Calculated properties

At the r²SCAN+U level, Rb2CoAs2O7 (P-421m) shows a crystal density of 3.89 g/cm³ and an E_compound − E_competing phases of -4 meV atom⁻¹.
At the r²SCAN level, NiZn3 (P63cm) shows a crystal density of 7.91 g/cm³, an E_compound − E_competing phases of 60 meV atom⁻¹, an E_coh per atom of 2.41 eV/atom and a DOS at the Fermi level of 0.40 per eV per atom.
According to r²SCAN, BaHf(BO3)2 (R-3) has a crystal density of 5.54 g/cm³, an E_compound − E_competing phases of -37 meV atom⁻¹ and an E_coh per atom of 6.98 eV/atom.
According to r²SCAN+rVV10, BiMgTaO6 (P42nm) has a crystal density of 7.86 g/cm³, an E_compound − E_competing phases of 46 meV atom⁻¹ and an E_coh per atom of 5.60 eV/atom.
At the r²SCAN level, Sc4AsTe4 (I4/m) shows a crystal density of 5.24 g/cm³, an E_compound − E_competing phases of 106 meV atom⁻¹, an E_coh per atom of 4.50 eV/atom and a DOS at the Fermi level of 0.36 per eV per atom.
According to r²SCAN, LaRu2SiC (Cmcm) has a crystal density of 7.88 g/cm³, an E_compound − E_competing phases of -16 meV atom⁻¹, an E_coh per atom of 6.37 eV/atom and a DOS at the Fermi level of 0.52 per eV per atom.
At the r²SCAN level, Ba5Sc2Ti2O11F2 (I4/mmm) shows a crystal density of 5.68 g/cm³ and an E_coh per atom of 6.29 eV/atom.
According to r²SCAN+rVV10, AgPt2Se3 (P-3m1) has a crystal density of 10.00 g/cm³, an E_compound − E_competing phases of -13 meV atom⁻¹ and an E_coh per atom of 4.28 eV/atom.
At the r²SCAN level, V2O5 (P-3m1) (no spin) shows a crystal density of 2.25 g/cm³ and an E_coh per atom of 5.78 eV/atom. As measured, V2O5 (Pmmn) has a cohesive energy of 5.56 eV per atom. As measured, V2O5 (orthorhombic, Pmmn) has a density of 3.36 g/cm³.
According to r²SCAN, Na4CaOs3O12 (P-6) has a crystal density of 6.08 g/cm³, an E_compound − E_competing phases of 27 meV atom⁻¹ and an E_coh per atom of 4.86 eV/atom.
At the r²SCAN level, Ti7V2Sn2C8 (R-3m) shows a crystal density of 5.77 g/cm³, an E_compound − E_competing phases of 59 meV atom⁻¹, an E_coh per atom of 6.54 eV/atom and a DOS at the Fermi level of 0.30 per eV per atom.
According to r²SCAN, SiC (Pnma) has a crystal density of 3.17 g/cm³, an E_compound − E_competing phases of 47 meV atom⁻¹ and an E_coh per atom of 6.39 eV/atom. When SiC (phase not stated) is measured, the cohesive energy is 6.34 eV per atom (bulk 3D crystal). When SiC (α (hexagonal), P63mc) is measured, the density is 3.21 g/cm³.
At the r²SCAN level, InV5O8 (C2/m) shows a crystal density of 4.62 g/cm³, an E_compound − E_competing phases of 101 meV atom⁻¹ and an E_coh per atom of 5.84 eV/atom.
At the r²SCAN level, Ir8Pd3Hg4Ga3Al6 (Pmm2) shows a crystal density of 13.82 g/cm³, an E_coh per atom of 4.89 eV/atom and a DOS at the Fermi level of 0.24 per eV per atom.
According to r²SCAN, ScGa6 (P4/nbm) has a crystal density of 6.12 g/cm³, an E_compound − E_competing phases of 49 meV atom⁻¹, an E_coh per atom of 3.25 eV/atom and a DOS at the Fermi level of 0.18 per eV per atom.
At the r²SCAN level, SrBiO3 (P42/n) shows a crystal density of 7.33 g/cm³, an E_compound − E_competing phases of 27 meV atom⁻¹ and an E_coh per atom of 4.49 eV/atom.
At the r²SCAN+rVV10 level, NbVO5 (P21/m) shows a crystal density of 4.46 g/cm³, an E_compound − E_competing phases of 98 meV atom⁻¹ and an E_coh per atom of 6.35 eV/atom.
At the r²SCAN+rVV10 level, TlSe2 (I-42d) shows a crystal density of 6.59 g/cm³ and an E_coh per atom of 2.79 eV/atom.
At the r²SCAN level, CsC6O3NH4 (P21/c) shows a crystal density of 2.34 g/cm³, an E_compound − E_competing phases of 142 meV atom⁻¹ and an E_coh per atom of 5.20 eV/atom.
At the r²SCAN+rVV10 level, CsCu2ZnGe (P4/nmm) shows a crystal density of 6.32 g/cm³, an E_compound − E_competing phases of 164 meV atom⁻¹, an E_coh per atom of 2.98 eV/atom and a DOS at the Fermi level of 0.53 per eV per atom.
At the GGA-PBEsol level, Cs3Pt2Cu (R-3c) shows a crystal density of 6.92 g/cm³ and a DOS at the Fermi level of 0.59 per eV per atom.
At the r²SCAN+rVV10 level, HgHfSe2 (P-3m1) shows a crystal density of 8.07 g/cm³, an E_compound − E_competing phases of 60 meV atom⁻¹ and an E_coh per atom of 4.31 eV/atom.
At the r²SCAN level, NiHg3 (Cmme) shows a crystal density of 12.89 g/cm³, an E_compound − E_competing phases of 41 meV atom⁻¹, an E_coh per atom of 1.48 eV/atom and a DOS at the Fermi level of 0.34 per eV per atom.
At the r²SCAN level, CrFe3Co4 (R-3m) shows a crystal density of 8.22 g/cm³, an E_compound − E_competing phases of 65 meV atom⁻¹, an E_coh per atom of 4.65 eV/atom and a DOS at the Fermi level of 0.23 per eV per atom.